Calculated properties

PBEsol run on Ti2TaPb in P4/mmm (remark: without LO-TO splitting) finished: highest optical phonon frequency at Γ = 253 1/cm
r²SCAN+rVV10 run on WF3 (tungsten trifluoride) in C2/m, +1.6% biaxial strain parallel to (001) (remark: without LO-TO splitting) finished: highest optical phonon frequency at Γ = 596 1/cm
PET-OMat-S (machine-learned potential) run on WGeSi in C2/c (remark: without LO-TO splitting) finished: highest optical phonon frequency at Γ = 355 1/cm
PET-OMAD-S (machine-learned potential) run on ZrSn3O8 in Pmmm (remark: without LO-TO splitting) finished: highest optical phonon frequency at Γ = 743 1/cm
PBEsol run on GaInAsSb in Pmm2 (remark: without LO-TO splitting) finished: highest optical phonon frequency at Γ = 221 1/cm
PBEsol run on BaYSe2F in P4/mmm (remark: without LO-TO splitting) finished: highest optical phonon frequency at Γ = 431 1/cm
r²SCAN+D3(BJ) run on TiGeSi2O8 in Immm, -0.8% biaxial strain parallel to (001) (remark: without LO-TO splitting) finished: highest optical phonon frequency at Γ = 930 1/cm
r2SCAN run on ZrRuFeSn in F-43m, uniaxially strained by +0.8% along [110] (remark: without LO-TO splitting) finished: highest optical phonon frequency at Γ = 230 1/cm
PBEsol run on Zr2WGe2Si4 in C222 (remark: without LO-TO splitting) finished: highest optical phonon frequency at Γ = 371 1/cm
r2SCAN run on MoAs in P-6m2, on the lattice of MoP (remark: without LO-TO splitting) finished: highest optical phonon frequency at Γ = 361 1/cm
r2SCAN run on ordered MgS0.5Te0.5 in P3m1, under 4 GPa (remark: without LO-TO splitting) finished: highest optical phonon frequency at Γ = 384 1/cm
MACE-MPA-0 (machine-learned potential) run on Nb2Ni4Al3Ge3 in I4/mmm, under 20 GPa (remark: without LO-TO splitting) finished: highest optical phonon frequency at Γ = 377 1/cm